Calculated properties

Compound & System & Theory & Length of the shortest bond between central Ta and ligand F [angstrom] & Maximum centre-to-ligand Ta–F distance [angstrom] & R_Ta–S [angstrom] & Smallest F–Ta–F bond angle [°] & Largest F–Ta–F bond angle [°] & Smallest F–Ta–S valence angle [°] \\
\hline
gaseous TaF5(SMe2) & name: (dimethyl sulfide)pentafluorotantalum & ωB97X-D3(BJ) & 1.859 & 1.898 & 2.675 & 89 & 165 & 81 \\